compound; space group; case; method; remark; result
La₃YNi₄O₁₀ (lanthanum yttrium nickel oxide); Pm; -; GGA-PBEsol; doubtful; hole effective mass (harmonic mean over directions) 5.707 mₑ
HfZr₇N₈O₄; Imm2; -; MS-B86bl; doubtful; hole effective mass (harmonic mean over directions) 0.757 mₑ
Ga3AlAs3Sb; R3m; -; mBEEF; doubtful: the gap is so narrow that the bands may be inverted; hole effective mass (harmonic mean over directions) 0.114 mₑ
ordered SnS₀.₂₅Se₁.₇₅; Cm; 2D sheet, 2-layer; rVV10; -; hole effective mass (harmonic mean over directions) 0.344 mₑ
Rb2Mg2BiAs; Imma; -; r²SCAN; -; "hole effective mass (harmonic mean over directions) 0.543 mₑ; alloy formation enthalpy from the P4/nmm parent compounds RbMgAs and RbMgBi 17.62 meV atom⁻¹"
TeSeO₄; Pmc2₁; -; mTASK; doubtful; hole effective mass (harmonic mean over directions) 2.548 mₑ
Y₃Sc₂InN₆ (yttrium scandium indium nitride); C2/m; -; LDA; -; hole effective mass (harmonic mean over directions) 0.439 mₑ
TlNbOBr4; C2; -; r²SCAN; -; hole effective mass (harmonic mean over directions) 0.602 mₑ
KVCl6; F-43m; -; r2SCAN+D3(BJ)-ATM; doubtful; hole effective mass (harmonic mean over directions) 1.505 mₑ
Sc₂Ge₂O₇; P2₁/c; -; GGA-PBEsol; -; hole effective mass (harmonic mean over directions) 1.439 mₑ
AgInHfS₃ (silver indium hafnium sulfide); Cmcm; -; r²SCAN; doubtful; hole effective mass (harmonic mean over directions) 0.422 mₑ
Ga2SnI6; R3; sheet, 1 layer; LDA; -; hole effective mass (harmonic mean over directions) 2.111 mₑ
AgAl₂In₃Se₈ (silver aluminum indium selenide); P4̄; -; AK13; -; hole effective mass (harmonic mean over directions) 1.239 mₑ
BeZnTeS; Cm; -; GGA-PBEsol; doubtful; hole effective mass (harmonic mean over directions) 0.308 mₑ
Hg3Mg6Se4S2Te3; Cm; -; GGA-PBEsol; -; "hole effective mass (harmonic mean over directions) 0.147 mₑ; alloy formation enthalpy from the P3m1 parent compounds HgMg₂Se₂Te and HgMg₂S₂Te -0.170 meV atom⁻¹"
RaPo; Fm-3m; -; r²SCAN; -; hole effective mass (harmonic mean over directions) 0.345 mₑ
Sr₂Bi₂O₂Te₃; C2/m; -; r2SCAN+D4; doubtful; hole effective mass (harmonic mean over directions) 0.421 mₑ
RhAsP; P21; -; rev-vdW-DF2; doubtful; hole effective mass (harmonic mean over directions) 0.499 mₑ
Li₆TaNbO₈ (lithium tantalum niobium oxide); P1̄; -; GGA-PBEsol; -; hole effective mass (harmonic mean over directions) 1.262 mₑ
Sr₂GeAs₂; P2₁/c; -; mBEEF; -; "hole effective mass (harmonic mean over directions) 1.017 mₑ; median energy of optical transitions 3.462 eV"
CaGe₄O₉; C2; -; GGA-PBEsol; doubtful; hole effective mass (harmonic mean over directions) 3.907 mₑ
Ba₂CdAsP; Ima2; -; r²SCAN; doubtful; hole effective mass (harmonic mean over directions) 0.554 mₑ
ordered Al₂Se₂.₅S₀.₅; Cm; -; r²SCAN; -; "hole effective mass (harmonic mean over directions) 1.079 mₑ; alloy formation enthalpy from the Imm2 parent compounds Al₂S₃ and Al₂Se₃ 1.929 meV atom⁻¹"
Cs₂AlHF₄; P4/mmm; -; r²SCAN; doubtful; hole effective mass (harmonic mean over directions) 4.461 mₑ
MgHg2Se3; Cm; -; r²SCAN; -; "hole effective mass (harmonic mean over directions) 0.127 mₑ; G_H 14.64 GPa; isotropic Young's modulus in the Voigt–Reuss–Hill (VRH) scheme 39.97 GPa; Hill-averaged Poisson ratio 0.365; v_L (polycrystal) 3.272 km/s; aggregate shear-wave velocity V_S 1.506 km/s"
HfZr3Se8; R-3m; sheet, 1 layer; GAM; -; hole effective mass (harmonic mean over directions) 0.188 mₑ
CoRh₃As₄S₄; R3; -; HLE17; -; "hole effective mass (harmonic mean over directions) 0.441 mₑ; median energy of optical transitions 2.760 eV"
Mg₂SnGe₂O₈; C2/m; -; r²SCAN; doubtful; hole effective mass (harmonic mean over directions) 2.902 mₑ
C₃Sn₃Si₂; Cm; -; mBEEF; -; hole effective mass (harmonic mean over directions) 0.309 mₑ
Al₃B₂As₅; Imm2; -; GGA-PBEsol; -; "hole effective mass (harmonic mean over directions) 0.211 mₑ; G_H 56.08 GPa; isotropic Young's modulus in the Voigt–Reuss–Hill (VRH) scheme 139.3 GPa; Hill-averaged Poisson ratio 0.242; Vickers hardness (empirical model) 8.469 GPa"
YZnPS; R3̄m; 2D sheet, 1L; r2SCAN+D3(BJ)-ATM; -; hole effective mass (harmonic mean over directions) 0.227 mₑ
K₂RbAg₃O₆ (potassium rubidium silver oxide); P2/m; -; r²SCAN; -; "hole effective mass (harmonic mean over directions) 1.700 mₑ; G_H 23.36 GPa; isotropic Young's modulus in the Voigt–Reuss–Hill (VRH) scheme 61.14 GPa; alloy formation enthalpy from the Pmmm parent compounds RbAgO₂ and KAgO₂ 2.697 meV atom⁻¹; Hill-averaged Poisson ratio 0.308; v_L (polycrystal) 4.122 km/s"